rutile TiO2, technetium dopant on a titanium site, charge -2, spin 3/2, about Cs symmetry, nucleus: Ti with 6 O at 2.00 to 2.03 Å, 3.58 Å from the atom with the most spin / PBEsol on HSE06 geometries (remark: this charge is never the stable one) / spin density integrated over the atom's Voronoi cell 0.428 electrons
EtOH adsorbed on amorphous Si3N4 with 4.3 F and 4.3 NH per nm², coverage 0.86 per nm², intact / RPBE-D3//r²SCAN+rVV10 (remark: not checked against measurements; one small patch, and a learned potential made the glass; the surface is metastable, as it has a lower form) / adsorbate binding energy E_b (more negative = stronger binding) -0.60 eV